First-principles data

With harmonic transition-state theory on rev-vdW-DF2, we obtain for CCHCH2CCCHCHC* → CCH2CHC* + CCHCHC* on CN-precovered Ru(0001) (2.0 CN/nm²) (lateral cell area: 1.02 nm²) (remark: this method missed its lab check on clean surfaces' barriers; close to its periodic image, so may depend on the cell's size) a log10 of the forward rate constant in s⁻¹ (200 °C) of 4.4, a log10 of the forward rate constant in s⁻¹ (300 °C) of 5.9, a log10 of the forward rate constant in s⁻¹ (400 °C) of 7.0 and a log10 of the backward rate constant in s⁻¹ (300 °C, per site at unit coverages) of 1.5.

With harmonic transition-state theory on RPBE//rev-vdW-DF2, we obtain for the reaction HCOOH* + O* → HCOO* + OH* on Mo(110) precovered with 6.2 O per nm² (1.12 nm² cell) (remark: the layer rearranges into a higher form than its reference, and a lower one may exist) a log10 of the forward rate constant in s⁻¹ (200 °C, per site at unit coverages) of 12.5, a log10 of the forward rate constant in s⁻¹ (300 °C, per site at unit coverages) of 12.5, a log10 of the forward rate constant in s⁻¹ (400 °C, per site at unit coverages) of 12.6 and a log10 of the backward rate constant in s⁻¹ (300 °C, per site at unit coverages) of 7.5.